DFT results

Crystal, Space group, Case, Method, Remark, Result
gaseous Zn(NEt2), -, name: (diethylamido)zinc, r²SCAN-D4//ωB97X-D3(BJ), not checked against measurements, IP_vert 7.17 eV; vertical electron affinity 0.98 eV; adiabatic electron affinity EA_ad 1.26 eV; anion vertical electron detachment energy (VEDE) 1.60 eV
gas-phase dissociative ionization e⁻ + SiMe2F(NHSiMe3) → SiMe2(NHSiMe3)⁺ + F + 2 e⁻, -, -, ωB97M-V//ωB97X-D3(BJ), not checked against measurements, thermochemical reaction threshold ΔE(0 K) 12.29 eV
otherwise H-terminated Si(110), -, "band of the Si-H stretch of SiH bonded to Ge and two Si (one mode per cell) at the reacting site after the step Si2H6(g) → Si2H5* + H* (at two bonded surface atoms (bare Ge and bare Ge)), 1.3 nm² cell", rev-vdW-DF2, the product may have lower forms, harmonic vibrational frequency 2071 cm⁻¹
Cu₂O(100) with 5.6 bridging OH/nm² (model of native copper oxide), -, "reaction C5H7O2* + H2O → Hacac + OH* at a full inhibitor layer of acetylacetone (enol) (bound by Hacac + OH* → C5H7O2* + H2O; 2.8 per nm²), 1.43 nm² cell", r²SCAN+rVV10, this method missed its lab check on layers' densities and losses, "ΔEr for forming the adsorbed products from the non-interacting reactants -0.42 eV; reaction energy to the fully separated products, referenced to the separated reactants 0.35 eV; energy required to desorb the gaseous product 0.77 eV"
amorphous InGaZnO_x (In/Ga/Zn molar ratio 2/1/2), -, "In atom (neighbours O at 1.97, 2.04, 2.13 and 2.17 Å; nearest metal In at 3.16 Å; 2.5 Å from the defect) at an O vacancy (charge +1; the missing O was bonded to 1 In and 3 Zn; nearest metals Zn at 1.6 Å, Zn at 1.9 Å, In at 2.5 Å, Zn at 3.2 Å and Zn at 3.5 Å)", HSE06 on r²SCAN geometries, not checked against measurements; a learned potential made the glass; this method's Ga and In couplings were 30 to 70% too small in two measured radicals; the isotropic part lacks core polarization; this form is never the stable one in HSE06, a_iso(¹¹⁵In) 189 MHz; smallest-magnitude principal value of the ¹¹⁵In hyperfine tensor 173 MHz; A_mid(¹¹⁵In) (hyperfine principal value of intermediate magnitude) 176 MHz; strongest principal hyperfine coupling to the indium-115 nucleus 218 MHz
gas-phase reaction Si(CH3)3(N(CH3)2) + SiH3OH → Si(CH3)3(OSiH3) + HN(CH3)2, -, "second reactant: a molecular model of a lone silanol, in its smallest model; surface modeled: silica", ωB97X-D3(BJ), -, entropy of reaction at 298 K and 1 bar 11.4 J/(mol K); ZPE contribution to the enthalpy of reaction 4.5 kJ mol⁻¹
planar-constrained hexagonal h-AlN with 4.17% of the cations replaced by Mg and 4.17% by Si, -, "stress-free, one quasi-random Al44Mg2Si2N48 cell", DFT-PBEsol, not checked against measurements, unit-cell dimension a 3.304 Å; lattice parameter c 4.144 Å
"H atom transfer from adsorbed CH₃CHCHC(CH₃)O to the Al-terminated RuAl(100) surface, leaving CH₃CCHC(CH₃)O*", -, -, r²SCAN+rVV10//rev-vdW-DF2, the same calculation in rev-vdW-DF2 missed its lab check, activation barrier relative to the adsorbed reactant 1.45 eV; transition-state energy relative to the gas-phase reactant -1.24 eV
P21/c monoclinic phase of ZrO₂ with Lu dopants at 12.5% of cation sites and charge-neutralizing O vacancies at 3.12% of sites, -, "stress-free, one quasi-random Zr28Lu4O62 cell", HSE06 on r²SCAN+rVV10 geometries, not checked against measurements, energy relative to the polar o-phase (Pca2_1) -45.2 meV per formula unit
c-indium oxide, -, "C–H defect pair (C_{O}–Hᵢ), charge -1, C1 symmetry, atom: the defect's H, with 1 C as neighbours", DFT (r2SCAN), -, largest eigenvalue of the on-site force-constant matrix (all other atoms held fixed) 31.9 eV/Å²; on-site force constant along the intermediate principal axis (all other atoms fixed) 3.08 eV/Å²; lowest eigenvalue of the single-atom Hessian (all other atoms frozen) 1.49 eV/Å²; harmonic zero-point energy difference (H minus D) 79 meV
IGZO, #10, "Zn–H defect pair (Zn_{Ga}–Hᵢ), with its cations ordered, in its lowest form at each charge", hybrid DFT (HSE06), not checked against measurements, (0/+) level relative to the valence band maximum 0.16 eV; pressure coefficient of ε(+1/0) − EV -19 meV/GPa; pressure coefficient of the depth of the (+1/0) charge transition level below the conduction band edge 42 meV/GPa
bare Mo(110), -, "reaction MoCl5 → MoCl4* + Cl* at a full inhibitor layer of butanoic acid (bound by nPrCOOH → C4H7O* + O* + ½ H2; 3.9 per nm²), 1.54 nm² cell, gas at 10 Pa", transition-state theory on rev-vdW-DF2//r²SCAN+rVV10, "not checked against measurements; from a constrained structure, not a true saddle; other bonds change too; the inhibitors move aside, over an unknown barrier; the top may be a constrained point on the way into the layer; with estimated vibrations", "log10 kr (reverse reaction, kr in s⁻¹) at 400 °C 10.9"
ALD surface step CoH* + H* → Co* + H₂* on the Al/Co-terminated CoAl(110) slab, -, -, RPBE//rev-vdW-DF2, "may include the slab's own magnetism; the program warned about an electronic state; probably too high; only an estimate, as no saddle converged; the top lies below the separated reactants or products", ΔE‡ from the separately adsorbed reactants 0.73 eV
SiH4 adsorbed on Si-terminated tetragonal MoSi2(112), -, -, optB88-vdW//rev-vdW-DF2, the same calculation in rev-vdW-DF2 missed its lab check on binding energies, "adsorption Gibbs free energy ΔG_ads(T, p) at T = 200 °C and p = 10 Pa, harmonic approximation 0.64 eV; adsorption Gibbs free energy ΔG_ads(T, p) at T = 300 °C and p = 10 Pa, harmonic approximation 0.82 eV; adsorption Gibbs free energy ΔG_ads(T, p) at T = 400 °C and p = 10 Pa, harmonic approximation 0.99 eV"
gaseous TiCl3(NH3)⁻, -, "triplet, anion of: amminetrichlorotitanium", ωB97X-D3(BJ), -, Hirshfeld atomic charge of Ti 0.12 e; partial charge per Cl atom (Hirshfeld) -0.44 e; stockholder (Hirshfeld) charge on the ammine group 0.20 e; Hirshfeld spin population on the Ti atom 1.80; spin population (Hirshfeld) of each chlorine atom 0.05; NH3 Hirshfeld spin population 0.05
"bare cubic TaN(100), distorted", -, "S atom (in SH; bonded to H, and to 2 Ta of the surface) of reacted H2S (split into SH (on Ta) and H (on Ta)), coverage 0.65 per nm²", PBEsol ΔSCF on r²SCAN+rVV10 geometries, "not checked against measurements; the thin slab distorts; the surface is metastable, as it has a lower form; the slab is probably too thin, so it may be 0.4 eV off; other products may be lower", work-function-corrected S 2p3/2 binding energy shift vs. S with 2 bonded H neighbours in H₂S vapour (Φ of the adsorbate-free surface added) -4.10 eV
amorphous InGaZnO_x (In/Ga/Zn molar ratio 2/2/1), -, "Zn atom (with a share of the trapped electrons; neighbours O at 1.92, 1.96 and 2.33 Å; nearest metal In at 2.61 Å; 2.41 Å from the defect) at interstitial H (charge -1; as a hydroxyl; nearest metals Zn at 2.4 Å, In at 2.7 Å, In at 2.8 Å, Ga at 2.9 Å and In at 3.1 Å)", LAK on r²SCAN geometries, "such values missed their lab check; a learned potential made the glass; metals trap two of the electrons, and in HSE06 such forms are almost never as stable as charge +1", ⁶⁷Zn quadrupole coupling constant (C_Q) 32.9 MHz; ηQ 0.34
"BMe3 adsorbed on fluorinated α-Al2O3(0001), with 15.3 bridging F per nm²", -, "coverage 0.73 per nm², intact", r²SCAN+rVV10, -, surface deformation energy 0.00 eV; molecular deformation energy on adsorption 0.00 eV; interaction energy between the distorted adsorbate and distorted surface -0.31 eV; Ec^nl contribution to E_ads -0.24 eV
amorphous In-Zn oxide (In:Zn = 1:1), -, "O atom (bonded to 1 In and 3 Zn at 1.97 to 2.11 Å), defect-free, quenched sample 2", LAK on r²SCAN geometries, such values missed their lab check; a learned potential made the glass, C_Q(¹⁷O) -3.97 MHz
polar orthorhombic (Pca21) ZrO2 with Ba on 6.25% of the cation sites and W on 6.25% of the cation sites, -, "stress-free, one quasi-random Zr28Ba2W2O64 cell, single domain, axis 1 the long one and 3 along the polarization as counted from fluorite", r²SCAN+rVV10, not checked against measurements, piezoelectric coefficient e31 -3.64 C/m2; piezoelectric coefficient e32 -1.95 C/m2; piezoelectric coefficient e15 -0.39 C/m2; piezoelectric coefficient e24 1.31 C/m2
"oxygen-deficient m-ZrO₂, S.G. P21/c, 3.12% of the oxygen sublattice vacant without charge compensation", -, "clamped to the polar phase's (001) plane at -2% biaxial strain, in its own lowest orientation, Zr32O62 cell", r²SCAN+rVV10, -, calculated density 5.980 g/cm3; effective polar phonon wavenumber 372 cm⁻¹
α-quartz SiO2, P3221, "Ag on Si's site, in its lowest form at each charge", hybrid DFT (HSE06), not checked against measurements, (2-/-) level relative to the valence band maximum 4.58 eV
H₃O⁺-mediated Si–N hydrolysis in the SiN_x cluster model Si(NH₂)₃-N(SiH₃)₂ in aqueous acid, -, "3 further explicit waters, etchant at 1 mol/L, associative path", ωB97M-V/SMD//B3LYP-D4, "this method missed its lab check; in ωB97M-V/SMD it lies below a neighboring minimum, so is no barrier from that side", G(TS4) − G(separated reactants) for H transfer at 25 °C -20.6 kJ mol⁻¹
"O vacancy with one H inside, in amorphous InZnO (cation ratio In:Zn = 1:5)", -, "charge +1, with H bonded to Zn at 1.80 Å, In at 1.91 Å, and 3.01 Å from the nearest O", DFT (r2SCAN), a learned potential made the glass; this method's wavenumbers just missed their lab check, "highest hydrogen mode frequency, harmonic 1216 cm⁻¹; net charge on H by Bader partitioning -0.45 e"
aqueous cleavage of the Si-O bond of Si(CH2SiH3)(OH)2-OSiH3 (a cluster model of a low-k film or a silane's monolayer) by HF with H3O⁺, -, "3 further explicit waters, etchant at 1 mol/L, its parts already together, associative path", ωB97M-V/SMD//B3LYP-D4, this method missed its lab check, "ΔG(separated reactants → reactant complex) at 25 °C 18.5 kJ mol⁻¹; Gibbs free energy of the first transition state (Si-F bond formation and 3 H transfers) relative to the separated reactants at 25 °C 68.6 kJ mol⁻¹; relative Gibbs energy of intermediate 1 (adduct, 25 °C, separated reactants = 0) 26.9 kJ mol⁻¹; free energy of intermediate 2 (an adduct) with respect to the isolated reactants at 25 °C 21.5 kJ mol⁻¹; free energy of the H-transfer transition state TS3 relative to the isolated reactants at 25 °C 46.7 kJ mol⁻¹; ΔG(INT3, adduct) vs. separated reactants at 25 °C 40.4 kJ mol⁻¹"
amorphous Si3N4 with 4.3 NH2 and 4.3 NH per nm², -, "bis(acetylacetonato)dioxomolybdenum adsorbed on a full inhibitor layer of acetylacetone (enol) (bound by Hacac + NH2* → C5H7O2* + NH3; 3.4 per nm²), 1.16 nm² cell, gas at 10 Pa", transition-state theory on HSE06-D3(BJ)//r²SCAN+rVV10, not checked against measurements; crowded by its periodic images; one patch of a glass that a learned potential made; the slab has a lower form; with estimated vibrations, "base-10 logarithm of the equilibrium fractional coverage of the intact adsorbate at 250 °C, without reactions -4.9"
the gas-phase ligand exchange Ir(acac)(CO)2 + SiH2I2 → IrI(CO)2 + SiH2IOC(CH3)(CHC(CH3)(O)), -, acac: acetylacetonate, ωB97X-D3(BJ), -, "entropy change at 298 K and 1 bar from the separated reactants to the singlet activated complex of step 2 of 2 -176.5 J/(mol K); ΔZPE‡ relative to separated reactants (singlet path, step 2 of 2) 0.8 kJ mol⁻¹"
an O vacancy near the interface of amorphous SiO2 on amorphous InGaZnO4, -, 3.1 Å into the amorphous InGaZnO4 from interface 2, TASK, one site in one model; a metastable level in HSE06; the glass itself may hold the carrier; a lower structure may be missing; the same calculation in HSE06 missed its lab check, "ε(+2/+1) − E_VBM, a-InGaZnO₄ 1.53 eV"
the aqueous equilibrium [Si(C6H4O2)(OH)3]⁻ ⇌ [SiO(C6H4O2)(OH)2]²⁻ + H⁺, -, "ligand, in any protonation state: catecholate", PBE0-D3(BJ)/SMD//B3LYP-D4 with 12 explicit outer waters, the same calculation in ωB97M-V/SMD missed its lab check; the method's mean absolute error on like measurements is 2.2 log units, acid dissociation constant (pKa) at 25 °C 9.3
gaseous Ti(SH)3⁻, -, "triplet, anion of: tris(sulfanyl)titanium", PBE0-D3(BJ)//ωB97X-D3(BJ), "the singlet is spin-contaminated, so the true gap is probably about twice this", relative electronic energy of the singlet (triplet = 0) 0.30 eV
otherwise H-terminated Ge(110), -, "reaction CH3* + H* → CH4(g) (recombinative desorption) at two bonded surface atoms (Ge-CH3 and Ge-H), 1.36 nm² cell", transition-state theory on HSE06-D3(BJ)//r²SCAN+rVV10 with a CCSD(T) cluster correction, r2SCAN+rVV10 missed its lab check on barriers; a higher saddle may lie on the way; the surface rearranged as it relaxed, "log10 of the rate coefficient for crossing the barrier, in s⁻¹, at 300 °C -10.9; log10 of the rate coefficient for crossing the barrier, in s⁻¹, at 400 °C -7.3; log10 of the rate coefficient for crossing the barrier, in s⁻¹, at 500 °C -4.6"
two-atom system of uncharged Y and Pd in free space, -, "lowest electronic state found, classical scattering by the repulsive part of the potential, by centre-of-mass energy", scalar-relativistic LDA, not checked against measurements, elastic momentum-transfer cross section Qm at 100 eV 4.54 Å²; elastic momentum-transfer cross section Qm at 300 eV 3.01 Å²; elastic momentum-transfer cross section Qm at 1000 eV 1.75 Å²; elastic momentum-transfer cross section Qm at 3000 eV 0.925 Å²